DFT results

TiSi (titanium monosilicide) [Pnma, No. 62], Co_Ti by r2SCAN (remark: not checked against measurements) → solution energy (against bulk Co and bulk Ti) 2.66 eV
W2C (tungsten hemicarbide) [P-31m, No. 162], bound Cl–vacancy pair, with the vacancy on the C site,, most favorable of the nonequivalent C sites, Cl surrounded by 6 W and 7 C, counting the cost of creating the vacancy, Cl supplied by HCl with H2 evolution, C chemical potential from its elemental phase by PBEsol on rescaled r2SCAN geometries (remark: not checked against measurements) → solution energy (without zero-point energy) 5.53 eV, solution energy (with zero-point energy from r2SCAN) 5.53 eV
Ru [P63/mmc], Mn-C pair (Mn on Ru's site and interstitial C), 96-site supercell by PBEsol on rescaled r2SCAN geometries (remark: not checked against measurements; the functionals find different magnetic states) → binding energy (of the most stable configuration found, positive if they attract) 0.392 eV
GaN (gallium mononitride), In_Ga-Va_Ga, charge -3, atom: In with 4 N at 2.03 to 2.16 Å, part of the defect by r2SCAN ΔSCF (remark: such values missed their lab check, which had only other elements) → core-level In 3d binding-energy shift (relative to In on Ga's site at charge 0) -1.38 eV, initial-state part of the In 3d shift (relative to In on Ga's site at charge 0) -1.37 eV, final-state (screening) part of the In 3d shift (relative to In on Ga's site at charge 0) -0.01 eV
SiC (carborundum) [F-43m, No. 216], uniaxial tension along [100] superimposed on a constant hydrostatic pressure of 8 GPa, other stress components relaxed, stress and strain relative to the hydrostatic state by r2SCAN → transverse strain (perpendicular to the load and to [010], at 15% tensile strain) -2.6 %, transverse strain (perpendicular to the load and to [010], at 17.5% tensile strain) -2.7 %, transverse strain (perpendicular to the load and to [010], at 20% tensile strain) -2.8 %, transverse strain (perpendicular to the load and to [010], at 22.5% tensile strain) -2.9 %, transverse strain (perpendicular to the load and to [010], at 25% tensile strain) -2.9 %, transverse strain (perpendicular to the load and to [010], at 27.5% tensile strain) -2.8 %
the aqueous cleavage of the Si-N bond of Si(NHSiH3)2(NH2)-NH2 (a cluster model of silicon nitride) by F⁻ with NH4⁺, 3 further explicit waters, etchant at 1 mol/L, its parts already together, associative path by ωB97M-V/SMD//B3LYP-D4 (remark: this method missed its lab check) → electronic energy of the reactant complex relative to the separated reactants -42.8 kJ/mol, electronic energy of the first transition state relative to the separated reactants (Si-F forms) -21.5 kJ/mol, electronic energy of the first intermediate relative to the separated reactants (adduct) -84.3 kJ/mol, electronic energy of the second intermediate relative to the separated reactants (adduct) -87.9 kJ/mol, electronic energy of the second transition state relative to the separated reactants (Si-N breaks) -51.7 kJ/mol, electronic energy of the product complex relative to the separated reactants -122.2 kJ/mol
amorphous In-Ga-Zn-O (In:Ga:Zn = 3:2:1), In atom (bonded to 6 O; 3.81 Å from the defect) at an O vacancy holding one H (charge -1; as H on metal; the missing O was bonded to 1 In, 1 Ga and 1 Zn; nearest metals Zn at 1.9 Å, Ga at 1.9 Å, In at 2.2 Å, Ga at 3.2 Å and In at 3.7 Å) by HSE06 on r2SCAN geometries (remark: such values missed their lab check, which had only other elements; a learned potential made the glass; metals trap two of the electrons, and in HSE06 such forms are almost never as stable as charge +1) → quadrupole coupling C_Q of ¹¹⁵In 280 MHz
bare Ta(110), ordered monolayer of the alkyne C8H6 (R-C≡CH → RCC* + ½ H2, R = phenyl), 4.35 molecules per nm², 2 per cell by rev-vdW-DF2 (remark: this kind of calculation missed its lab check; such tilts were far too large) → mean tilt of the tails from the surface normal 13.5 degrees